Simulation summary

According to HSE, Mg2CdZn3S3Se3 [P31m, No. 157] (remark: doubtful: it includes the strain energy of another functional's geometry) has an energy of mixing from MgZnSSe and CdZnSSe in the P3m1 structure of -1.265 meV/atom.